Computed values

crystal, symmetry, system, functional, remark, result, observed
orthorhombic LaCo₄Ni, No. 65, -, MACE-MPA-0 (machine-learned potential), -, bulk modulus B 126 GPa, -
orthorhombic NaBiS₂, No. 43, "(100) facet, 9.9 Å film", DFT (PBE), -, IP 4.69 eV, -
PdNi2, P-3m1, -, MACE-MPA-0 (machine-learned potential), -, mean atomic volume 12.6 Å³ per atom, -
monoclinic CrPd₃Co₂O₆, No. 12, -, SevenNet-0 (machine-learned potential), without LO-TO splitting, ω_max(Γ) 586 cm⁻¹, -
HfSn₂S₄Se₂, -, "neutral selenium-on-sulfur antisite defect (site 3 of 4) in a sheet, 27-atom cell", hybrid DFT (HSE06), -, theoretical largest energy gap near the Fermi level 1.483 eV; theoretical gap between the highest occupied and lowest unoccupied levels 1.483 eV, -
Zr3PtS4Te4, Pm, "neutral S vacancy (site 3 of 4), 24-atom cell", r²SCAN+rVV10, -, DOS near EF (about ±0.4 eV) 0.290 states/eV per atom, -
tetragonal PdSi, No. 129, -, PW91, -, DOS near EF (about ±0.2 eV) 0.252 states/eV per atom; average Fermi velocity 7.105 10⁵ m/s, -
monoclinic HfZr₇C₃N₅, No. 8, -, PET-OMat-S (machine-learned potential), -, mean atomic volume 12.4 Å³ per atom, -
baddeleyite-type TaNO, -, "(001) facet, 7.7 Å film", DFT (PBE), -, E_vac − E_CBM 4.95 eV, -
orthorhombic CaF₂, -, "(010) facet, 5.3 Å film", HSE06@PBE, -, IP 10.26 eV, "CaF2 (Fm-3m): ionisation energy 11.96 eV (printed as work function, Fermi energy plus half the gap)"
LaRh2B2C, I4/mmm, -, PET-MAD-S 1.6 (machine-learned potential), -, mean atomic volume 12.8 Å³ per atom, -
hexagonal PbSiC₂, No. 186, "(112̄0) facet, 6.8 Å film", HSE06@PBE, -, theoretical band-gap energy 0.94 eV, -
MgCdSSe, R3m, "(11-20) surface, 6.2 Å film", PBE+D4, -, theoretical direct band gap 2.252 eV, -
Be3ZnS2Te2, R3m, "(11-20) surface, 7.7 Å film", hybrid DFT (HSE06), -, IP 6.03 eV, -
AlIn3Sb3N, R3m, -, DFT (PBEsol), -, mean atomic volume 27.0 Å³ per atom, -
GeSb2Te4, -, "Bi substituting for Sb (site 1 of 2) in a sheet, 1 in 8", WC, -, theoretical largest energy gap near the Fermi level 0.245 eV; theoretical gap between the highest occupied and lowest unoccupied levels 0.245 eV, -